Task: estimate the HSE06-D3(BJ) on r²SCAN+rVV10 geometries result for 1L-SnSe$_{2}$ on polar 1L-Ga$_{2}$Se$_{3}$ (α-In$_{2}$Se$_{3}$ type) (1x1 on 1x1, misfit strain in the polar layer, its P away from SnSe$_{2}$, 6-coordinate side at the interface) (remark: not checked against measurements).
Answer: electrostatic potential step (vacuum above minus below) -1.302 V

Task: estimate the r²SCAN+rVV10 result for GaInSe$_{2}$Te in a single α-In$_{2}$Se$_{3}$-type layer with bottom-up stacking Se, Ga, Te, In, Se (reversed form, fourfold metal above, in the cell of the polar form with fourfold metal below) (remark: not checked against measurements).
Answer: electrostatic potential step (vacuum above minus below) 1.022 V

Task: estimate the optB86b-vdW result for monolayer WSe2 on a polar monolayer of α-In2Se3-type Ga2Se3 (2×2 on √3×√3 cells, rotated by 30°, the polar layer strained to fit, the polar layer's dipole towards WSe2, which lies on its fourfold side) (remark: not checked against measurements).
Answer: electrostatic potential step (vacuum above minus below) 1.081 V

Task: estimate the HSE06-D3(BJ) on r²SCAN+rVV10 geometries result for monolayer PtS2 on a polar monolayer of CuGaP2Se6 (√3×√3 on 1×1 cells, rotated by 30°, the polar layer strained to fit, the polar layer's dipole towards PtS2, which lies on its side with the Cu) (remark: not checked against measurements; the polarity is only the starting one, as the polar layer doesn't keep both).
Answer: electrostatic potential step (vacuum above minus below) -0.267 V